{"formula": "Ag₂Ti₃", "sg": "I4/mmm, no. 139", "case": "Ag-site Pb (Pb_{Ag}), 1-in-18 replacement", "xc": "HSE", "remark": "doubtful: the cells may differ in a second way, such as a distortion that only some of them made, so their differences needn't come from the stated change", "DOS within ~0.4 eV of E_F [states/eV per atom]": 0.628}
{"formula": "AgPdV₂", "sg": "C2/m, no. 12", "xc": "DFT-LDA", "DOS within ~0.4 eV of E_F [states/eV per atom]": 1.149}
{"formula": "Bi₃Se₄", "sg": "R-3m, no. 166", "xc": "r2SCAN+D3(BJ)", "DOS within ~0.4 eV of E_F [states/eV per atom]": 0.357}
{"formula": "MoNi₅", "sg": "F-43m, no. 216", "xc": "HSE", "DOS within ~0.4 eV of E_F [states/eV per atom]": 0.629}
{"formula": "Al₃PdZr₂", "sg": "P6₃/mmc, no. 194", "case": "Pd-site Li (Li_{Pd}), 1-in-6 replacement", "xc": "r²SCAN", "DOS within ~0.4 eV of E_F [states/eV per atom]": 0.799}
{"formula": "Si₂Sr", "sg": "R-3m, no. 166", "case": "neutral Sr-site vacancy (V_{Sr}), 24-atom supercell", "xc": "r2SCAN+SOC", "DOS within ~0.4 eV of E_F [states/eV per atom]": 0.219}
{"formula": "L12 NbRu3", "sg": "Pm-3m", "case": "Zr substituting for Nb, 25% Zr", "xc": "r2SCAN+D3(BJ)-ATM", "DOS within ~0.4 eV of E_F [states/eV per atom]": 1.057}
{"formula": "CoPtAl2", "sg": "P21", "xc": "HSEsol", "DOS within ~0.4 eV of E_F [states/eV per atom]": 0.194, "degree of spin polarisation around E_F [%]": -22.85, "highest spin magnetic moment among all atomic sites [μB]": 1.444, "ΔH_mix relative to PtAl (P213) and CoAl (P213) [meV per atom]": -120.9}